r2SCAN+rVV10 gives a single Cu adatom on TiN(111), with a full layer of O in the places of the next N, and H on one O in three (without surface reaction) (remark: this method missed its lab check; the intact adatom is only metastable; an idealized termination) an atomic binding energy to the surface, referenced to the atom in vacuum (positive if bound) of 1.22 eV.

rev-vdW-DF2 gives the Al_n cluster (n = 5) adsorbed on a 1T-phase PtSe2 monolayer (without surface reaction) (remark: the same calculation in r2SCAN+rVV10 missed its lab check; rests on an intact structure that is metastable against reacting with the surface; the flat form isn't level) an energy of the heaped or upright form less the flat-lying form of 0.04 eV.

LAK ΔSCF on r2SCAN geometries predicts that an O atom (neighbours Ga at 1.90 Å (which has 4 O), Ga at 1.90 Å (4 O), Ga at 2.04 Å (4 O); 2.67 Å from the defect) at an O vacancy holding one H (charge -1; as H on metal; the missing O was bonded to 2 Ga and 1 Zn; nearest metals In at 1.8 Å, Zn at 2.1 Å, Ga at 2.7 Å, In at 3.0 Å and Ga at 3.1 Å) in amorphous In-Ga-Zn oxide (In:Ga:Zn = 1:1:2) (remark: not checked against measurements; a learned potential made the glass; it may ionize in a larger cell; metals trap two of the electrons, and in HSE06 such forms are almost never as stable as charge +1; without the cell's charged background, about 0.2 eV higher per unit of positive charge) has an O 1s core-level shift (CLS) from the mean O binding energy in the pristine film of 0.45 eV.

scalar-relativistic ωB97M-V predicts that a single gas-phase pair of neutral N and Cr atoms (lowest electronic state found, relative to the separated-atom limit) (remark: not checked against measurements) has an energy relative to the separated atoms at R = 0.35 Å of 1000.9 eV, an energy relative to the separated atoms at R = 0.4 Å of 721.8 eV, an energy relative to the separated atoms at R = 0.45 Å of 528.7 eV, an energy relative to the separated atoms at R = 0.5 Å of 386.2 eV, an energy relative to the separated atoms at R = 0.6 Å of 205.6 eV and an energy relative to the separated atoms at R = 0.7 Å of 108.5 eV.

r2SCAN+rVV10 gives Mg-doped polar orthorhombic Hf0.5Zr0.5O2 (Pca2₁) with Mg on 3.12% of cation sites and charge-compensating vacancies on 1.56% of O sites (ε_biax = -3%, (111) film, one Zr16Hf15MgO63 SQS, monodomain, axes: 1 long, 3 along P (P = 0 in fluorite)) (remark: not checked against measurements) a d33,f along the film normal of -4.34 pm/V.

DD-PBE0 predicts that one F atom replacing one O atom in amorphous In-Ga oxide (In:Ga atomic ratio 1:2) (at an O site originally bonded to Ga at 1.79 Å, Ga at 1.83 Å) (remark: a learned potential made the glass; not checked against measurements; one site in one model) has a charge-state transition level (+/-) under the CBM of 0.44 eV.

PBEsol on HSE06 geometries predicts that the vacancy-vacancy pair (V_O–V_O) in zircon-type HfSiO4 (charge -1, spin 1/2, about C1 symmetry, nucleus: Si with 3 O at 1.69 to 1.70 Å, 3.02 Å from the atom with the most spin) (remark: this charge is never the stable one; the isotropic part lacks core polarization) has an isotropic part of the ²⁹Si hyperfine tensor of 35.1 MHz and an axial spin-dipolar term b of the ²⁹Si A-tensor (A∥ = a_iso + 2b) of -5.14 MHz.

r²SCAN gives a Gd atom occupying an Al lattice site in ordered In0.125Al0.875N (Cm, No. 8) (ordered alloy, Wyckoff position 2a, coordinated by 4 N at an average distance of 1.91 Å) a closest gadolinium–nitrogen distance, charge state +1 of 2.20 Å, an off-centre displacement of the Gd atom at charge +1 of 0.10 Å, a closest gadolinium–nitrogen distance, charge state 0 of 2.20 Å and an off-centre displacement of the Gd atom at charge 0 of 0.04 Å.